Calculated properties

Compound & Symmetry & System & Functional & Remark & Result \\
\hline
orthorhombic NiSi & Pmmn, no. 59 & - & PBEsol & - & longest Ni bond length in the first coordination shell 2.369 angstrom \\
Ni8GeSi3 & Imm2 & - & PBEsol & - & longest Ni bond length in the first coordination shell 2.620 angstrom \\
orthorhombic MnFeNi$_{2}$ & Pmmm, no. 47 & uniaxial strain ∥ [001]: -2.4% & PBE & - & longest Ni bond length in the first coordination shell 2.616 angstrom; average transverse strain 0.683 % \\
Zr2NiZnGe2 & Immm & - & PBEsol & - & longest Ni bond length in the first coordination shell 2.987 angstrom \\
orthorhombic CoNiGe$_{2}$ & Pmn2$_{1}$, no. 31 & +1% (001) biaxial strain & PBE & - & longest Ni bond length in the first coordination shell 2.868 angstrom; ε$_{⊥}$ (normal to the (001) plane) -1.073 % \\
RuNiSi2 & P21 & -2% biaxial strain in the (001) plane & PBEsol & - & longest Ni bond length in the first coordination shell 2.832 angstrom; ε$_{⊥}$ (normal to the (001) plane) 1.976 % \\
Pt2Mo-type VNi$_{2}$ & - & uniaxial strain ∥ [010]: -1% & PBEsol & - & longest Ni bond length in the first coordination shell 2.523 angstrom; average transverse strain 0.432 % \\
monoclinic CoPtPdNi & Pm, no. 6 & -0.5% (001) biaxial strain & PBEsol & - & longest Ni bond length in the first coordination shell 2.720 angstrom; ε$_{⊥}$ (normal to the (001) plane) 0.601 % \\
monoclinic La$_{4}$PdNiO$_{8}$ & C2/m, no. 12 & P = 1.5 GPa & PBE & not the ground state & longest Ni bond length in the first coordination shell 2.184 angstrom; ΔV/V -2.138 % \\
orthorhombic NiPdGe$_{2}$ & Pmn2$_{1}$, no. 31 & -4.5% (001) biaxial strain & r²SCAN & - & longest Ni bond length in the first coordination shell 3.020 angstrom; ε$_{⊥}$ (normal to the (001) plane) 6.064 % \\
monoclinic ScNbNi$_{2}$ & Pm, no. 6 & uniaxial strain ∥ [001]: -3% & PBE & - & longest Ni bond length in the first coordination shell 3.070 angstrom; average transverse strain 1.373 % \\
orthorhombic FePtPdNi & Cmmm, no. 65 & -0.75% (001) biaxial strain & PBE & - & longest Ni bond length in the first coordination shell 2.793 angstrom; ε$_{⊥}$ (normal to the (001) plane) 0.666 % \\
orthorhombic FeNiB$_{2}$ & Pmc2$_{1}$, no. 26 & uniaxial strain ∥ [100]: -2.25% & PBE & - & longest Ni bond length in the first coordination shell 2.160 angstrom; average transverse strain 0.834 % \\
orthorhombic PtNiSi$_{2}$ & Pmc2$_{1}$, no. 26 & +0.8% (010) biaxial strain & PBE & - & longest Ni bond length in the first coordination shell 2.877 angstrom; ε$_{⊥}$ (normal to the (010) plane) -0.814 % \\
monoclinic CoNi$_{3}$Si$_{4}$ & Pm, no. 6 & +3% (010) biaxial strain & PBE & - & longest Ni bond length in the first coordination shell 2.790 angstrom; ε$_{⊥}$ (normal to the (010) plane) -4.771 % \\
monoclinic Ti$_{3}$NiSi$_{4}$ & Pm, no. 6 & uniaxial strain ∥ [010]: +1% & LDA & - & longest Ni bond length in the first coordination shell 2.838 angstrom; average transverse strain -0.529 % \\